Crystal  System  Theory  Remark  Shortest Si–O bond [Å]  d_max(Si–O) [Å]  Si–N(ads) bond length [Å]
dried amorphous SiO2, with strained, exposed Si and 1.4 free OH per nm²  surface Si atom (bonded to 4 O, and to N of the adsorbate; 1.4 Å below the adsorbate-free surface's top heavy atom) beside intact adsorbed HfCp(NMe2)3, coverage 0.69 per nm²  r²SCAN+rVV10  one small patch, and a learned potential made the glass; the surface is metastable, as it has a lower form; partly dissociated, with a bond stretched by over 18%  1.68  1.99  1.84